First-principles data

At the HSE06 level, Sr$_2$Ca$_4$OF$_{10}$ (R-3m) shows a calculated energy band gap of 6.4 eV.
At the HSE06 level, GaSiTe (P-3m1) shows a calculated energy band gap of 1.1 eV.
According to r2SCAN+rVV10, K$_3$YRh$_2$Te$_6$ (C2/m) has a calculated energy band gap of 0.7 eV.
According to r²SCAN, PdHf$_{11}$O$_{24}$ (P1) has a calculated energy band gap of 2.1 eV.